Simulation summary

compound	space group	system	method	remark	result
CoCaSr2S6	No. 14	lattice parameters set to Sr2CaIrS6 values	PET-OMat-S (machine-learned potential)	-	shear modulus (Hill average) 19.26 GPa; Young's modulus (Hill average) 50.45 GPa; Poisson's ratio (Hill average) 0.310; longitudinal speed of sound in a polycrystal 4.554 km/s; transverse speed of sound in a polycrystal 2.392 km/s; elastic Debye temperature 280.0 K
Ga4N2PSb	No. 38	-	LAK	-	density of states within about 0.2 eV of the Fermi level 0.127 states/eV per atom
SnCu2SeS2	No. 9	-	DFT-PBEsol	-	volume 20.6 Å³/atom
Nb3RuC2N2	No. 156	lattice parameters set to TaNb3C2N2 values	DFT-HSE06	-	density of states within about 0.2 eV of the Fermi level 0.321 states/eV per atom
MoCo4Nb	No. 12	-	DFT-r2SCAN	-	bulk modulus 198 GPa
Ni2MnNb	No. 139	-	AM05	-	density of states within about 0.2 eV of the Fermi level 0.736 states/eV per atom; mean Fermi velocity 3.367 10⁵ m/s; spin polarisation near the Fermi level -28.76 %; largest spin moment on one atom 2.068 μB
Al3Pt4ErSr2	No. 115	-	PET-OMat-S (machine-learned potential)	-	lowest optical phonon at the zone centre (negative if imaginary) 40.95 cm⁻¹
Zn2LaSi2	P4/mmm	-	AM05	-	density of states within about 0.2 eV of the Fermi level 0.343 states/eV per atom
Ge3SSe3Te2	No. 8	-	rev-vdW-DF2	-	density 5.565 g/cm³; mean distance to the nearest neighbour 2.559 Å; lattice constant a 14.61 Å; lattice constant b 3.492 Å; lattice constant c 9.002 Å; β of the conventional cell 105.3 °
GaCrBr2F	No. 123	in the ferromagnetic phase	DFT-PBEsol	-	magnetic moment 0.80 μB/atom
ZnHgSb	P63mc	-	DFT-HSE06	doubtful: it includes the strain energy of another functional's geometry	formation energy 0.17 eV/atom
CsCl-type AlIr	-	at a pressure of 12 GPa	DFT-r2SCAN	-	volume 12.9 Å³/atom